Computed values

Task: estimate the HSE06 result for an Er atom occupying an As lattice site in monoclinic As2Se3 (arsenic triselenide) (C2/m) (4i Wyckoff site, 6 Se neighbours, mean distance 2.68 Å) (remark: this charge state isn't settled).
Answer: distance between Er and its nearest neighbor Se in the 0 charge state 2.78 Å, Er dopant offset from the lattice site at q = 0 0.19 Å, distance between Er and its nearest neighbor Se in the -2 charge state 2.76 Å and Er dopant offset from the lattice site at q = -2 0.23 Å